## Zn5NiO6 in C2/m, +4.5% shear strain between [100] and [010]
HSE06 hybrid DFT results
highest spin moment of any atom: 1.732 μ_B
strain energy per atom: 5.179 meV/atom
shearing stress (τ): 3.816 GPa

## Ga4B3Sb7 in R3m
r2SCAN meta-GGA results
mass density: 5.723 g cm⁻³
mean nearest-neighbour (NN) spacing: 2.419 Å
cell length a: 4.068 Å
c: 70.69 Å
mean distance between the Sb site and its first-shell neighbors: 2.480 Å

## InAlO3 in Pm-3m
r2SCAN meta-GGA results
E_f: -2.1 eV per atom

## PtNi2Ga in P4/mmm
r2SCAN meta-GGA results
electronic density of states near the Fermi level (within about 0.2 eV): 0.501 states/eV per atom
mean Fermi velocity ⟨v_F⟩: 3.420 10⁵ m/s
spin polarisation near the Fermi level: -53.84 %
highest spin moment of any atom: 0.505 μ_B

## PdMgSn in F-43m
PET-OMAD-S (machine-learned potential) results
cell volume per atom: 21 Å³/atom

## Zr4Sn2CN in P-3m1
r2SCAN meta-GGA results
phonon contribution to the basal-plane electrical resistivity at 300 K: 15.42 μΩ-cm
phonon-induced electrical resistivity in the c direction at 300 K: 54.74 μΩ-cm
electron-phonon interaction constant lambda: 0.434
electron mean free path at 300 K: 7.389 nm

## Ga4AlInAs2Sb4 in C2
r2SCAN-L results
calculated VBM–CBM gap: 0.2 eV

## MgLaScCd in F-43m
DFT (PBEsol) results
remark: without LO-TO splitting
ω_max(Γ): 213 cm-1

## LiRuF6 in P312, +3% biaxial strain in the (11-20) plane
r2SCAN meta-GGA results
remark: without LO-TO splitting
ω_max(Γ): 648 cm-1

## manganese disulphide (MnS2) in P-3m1
BEEF-vdW results
lowest optical phonon frequency at Γ (imaginary shown as negative): 246.6 cm-1

## KLiHgSe2 in I-4m2
PET-OMAD-S (machine-learned potential) results
remark: without LO-TO splitting
ω_max(Γ): 291 cm-1

## SiBiS3 in P-31m
rVV10 results
calculated VBM–CBM gap: 0.7 eV

## cristobalite-type AlPO4 in I-4, -1% biaxial strain in the (001) plane
HSE06 hybrid DFT results
calculated VBM–CBM gap: 7.6 eV
experiment: unstrained AlPO4 (phase not stated): optical gap = 8.1 eV

## Na2AcLuSe4 in P2/m
HSE06 hybrid DFT results
E_f: -1.9 eV per atom

## LaLuS2 in R3m
rSCAN results
cell volume per atom: 23 Å³/atom

## Pd9Al2Cd in P-3m1
HSE06 hybrid DFT results
electronic density of states near the Fermi level (within about 0.4 eV): 0.610 states/eV per atom

## NbMo in Imma
DFT (PBEsol) results
electronic density of states near the Fermi level (within about 0.4 eV): 0.692 states/eV per atom
max. Γ phonon freq. (computed cell): 260.1 cm-1

## CdSb2 in I4122, +1.5% biaxial strain in the (110) plane, other dimensions held
r2SCAN meta-GGA results
mean nearest-neighbour (NN) spacing: 2.875 Å
shortest Cd nearest-neighbour distance: 2.946 Å
distance from Cd to its farthest first-shell neighbor: 2.957 Å

## B2 PdCu
r2SCAN meta-GGA results
electronic density of states near the Fermi level (within about 0.2 eV): 0.886 states/eV per atom
mean Fermi velocity ⟨v_F⟩: 3.366 10⁵ m/s

## In3GaAs2Sb2 in Cm
r2SCAN meta-GGA results
cell length a: 14.59 Å
cell parameter along the b axis: 4.402 Å
c: 7.641 Å
mass density: 5.550 g cm⁻³
mean nearest-neighbour (NN) spacing: 2.605 Å
β (conventional cell): 99.98 deg

## RuCo2Ni2 in R-3m, -0.8% biaxial strain in the (0001) plane
SCAN+rVV10 results
electronic density of states near the Fermi level (within about 0.2 eV): 1.036 states/eV per atom
spin polarisation near the Fermi level: -38.39 %
highest spin moment of any atom: 1.909 μ_B

## KHS in P21/m, -1.2% biaxial strain in the (001) plane
DFT (PBEsol) results
lowest optical phonon frequency at Γ (imaginary shown as negative): 47.97 cm-1
average high-frequency dielectric constant: 3.006
direction-averaged n(0): 1.734

## WRh in P4/mmm
HSE06 hybrid DFT results
calculated VBM–CBM gap: 0.0 eV
experiment: WRh (phase not stated): band gap = 0 eV (a metal, no gap)

## PbCO2Cl in C2/m
SevenNet-0 (machine-learned potential) results
E_f: -1.3 eV per atom

## TaSiC2 in R3m
HSE06 hybrid DFT results
calculated VBM–CBM gap: 0.0 eV

## ordered GaP0.25As0.75 in Pm
GFN1-xTB (tight binding) results
cell volume per atom: 24 Å³/atom

## NaCl-type barium monotelluride
DFT (PBEsol) results
max. Γ phonon freq. (computed cell): 102.5 cm-1

## Ca2La2Rh in P4/mmm
DFT (PBEsol) results
(ρλ)_ab: 19.93 10⁻¹⁶ Ω m²
polycrystalline Poisson's ratio ν (Hill average): 0.294
polycrystalline longitudinal elastic wave velocity v_l: 3.729 km/s
polycrystalline transverse sound velocity: 2.013 km/s
θ_D from elastic constants: 204.5 K

## DyMn2O6 in P-31m
CHGNet 0.3.0 (machine-learned potential) results
cell volume per atom: 12 Å³/atom

## Zn2BC2 in I4/mmm
HSE06 hybrid DFT results
remark: without LO-TO splitting
ω_max(Γ): 1532 cm-1

## Cs2SrZn2Se3S in Cm
DFT (PBEsol) results
E_f: -1.2 eV per atom

## MnAl2Pd9 in P-3m1
DFT (PBEsol) results
polycrystalline Poisson's ratio ν (Hill average): 0.354
polycrystalline longitudinal elastic wave velocity v_l: 5.089 km/s
polycrystalline transverse sound velocity: 2.418 km/s
θ_D from elastic constants: 334.0 K